Simulation summary

According to PBEsol, a (110) film of GdPdBi (about 12 Å thick, with Y for the outermost Gd) has a mean distance to the nearest neighbour of 2.805 Å, a height between the outermost atoms of 9.747 Å and a distance from a replaced site to the nearest atom of the rest of the film of 2.798 Å.
At the r2SCAN level, Ti4CrGa3(100) (I4/mmm) (10.7 Å thin film) shows a mean distance to the nearest neighbour of 2.622 Å, a distance between the film's outermost nuclei of 9.106 Å and a shortest distance between two atoms of 2.416 Å.
At the HSE06 level, K2NaI3(100) (Immm) (9.5 Å thin film) shows a mean distance to the nearest neighbour of 3.260 Å, a distance between the film's outermost nuclei of 7.558 Å and a shortest distance between two atoms of 3.042 Å.
At the r2SCAN level, HfAuAl(11-20) (P63/mmc) (6.7 Å thin film) shows a mean distance to the nearest neighbour of 2.698 Å, a distance between the film's outermost nuclei of 4.788 Å and a shortest distance between two atoms of 2.539 Å.
According to PBEsol, a (100) thin film of Zr2AlSi2 (ca. 8 Å thick, in the ordered crystal's own setting, outermost Al sites occupied by Ga) has a mean distance to the nearest neighbour of 2.584 Å, a height between the outermost atoms of 6.268 Å and a distance from a replaced site to the nearest atom of the rest of the film of 2.612 Å.
At the r2SCAN level, FePt2Ni(100) (I-4m2) (9.3 Å thin film) shows a mean distance to the nearest neighbour of 2.564 Å, a distance between the film's outermost nuclei of 7.500 Å and a shortest distance between two atoms of 2.499 Å.
At the HSE06 level, the (100) surface of YTaN2O (Pnma) (11.4 Å film) shows a mean distance to the nearest neighbour of 2.007 Å, a distance between the film's outermost nuclei of 10.47 Å and a shortest distance between two atoms of 1.870 Å.
At the r2SCAN level, Ti3B4(100) (Immm) (7.6 Å thin film) shows a mean distance to the nearest neighbour of 1.985 Å, a distance between the film's outermost nuclei of 6.198 Å and a shortest distance between two atoms of 1.710 Å.
At the r2SCAN level, Nb3CN2(010) (P21) (15.6 Å thin film) shows a mean distance to the nearest neighbour of 2.178 Å, a distance between the film's outermost nuclei of 14.29 Å and a shortest distance between two atoms of 2.111 Å.
At the PBEsol level, Fe4Ni5(010) (Immm) (13.2 Å thin film) shows a mean distance to the nearest neighbour of 2.401 Å and a shortest distance between two atoms of 2.322 Å.
According to PBEsol, VWGeSi3(010) (Amm2) (4.5 Å thin film) has a mean distance to the nearest neighbour of 2.485 Å, a distance between the film's outermost nuclei of 3.096 Å and a shortest distance between two atoms of 2.429 Å.
According to r2SCAN, TaMoN(010) (Cm) (7.3 Å thin film) has a mean distance to the nearest neighbour of 2.067 Å, a distance between the film's outermost nuclei of 5.992 Å and a shortest distance between two atoms of 1.967 Å.